| Compound | Space group | Case | Theory | Remark | Result |
|---|---|---|---|---|---|
| hexagonal Ru | No. 194 | pair of off-center substitutional Cl atoms on Ru sites, 96-site supercell, 2.75 Å apart, on lattice sites 2.65 Å apart, sharing no host neighbours, each Cl beside 4 Ru | DFT-r2SCAN | this method missed its lab check on indium's pairs in Cu and Ag; may include binding to the vacancy beside Cl | pair binding energy (positive when binding is favorable) 1.112 eV |
| cubic Cu | No. 225 | Mo_Cu–Ti_Cu defect pair, 108-site supercell, 3.60 Å apart, on lattice sites 3.57 Å apart, sharing 4 host neighbours | RPBE on rescaled r²SCAN geometries | the same calculation in r2SCAN missed its lab check on indium's pairs in Cu and Ag; the interaction reaches far, so further shells and periodic images may matter | pair binding energy (positive when binding is favorable) 0.143 eV |
| cubic Mo | No. 229 | Mn_Mo + C_i defect complex, 108-site supercell | DFT-r2SCAN | not checked against measurements; the functionals find different magnetic states; this functional magnetizes the host in some of these cells, perhaps spuriously; the interaction reaches far, so further shells and periodic images may matter | binding energy of the lowest-energy configuration found (positive = attractive) 0.744 eV |